DFT results

zinc-blende GaAs (F-43m), vanadium (V, which isn't a vacancy) on Ga's site, charge -1, spin 3/2, about C3v symmetry, nucleus: As with 3 Ga at 2.42 to 2.44 Å and 1 V at 2.51 Å, 2.51 Å from the atom with the most spin, mean of 3 alike by DD-PBE0 on HSE06 geometries -> arsenic-75 quadrupolar coupling constant CQ -92.7 MHz, net spin within the atom's Voronoi cell -0.004 electrons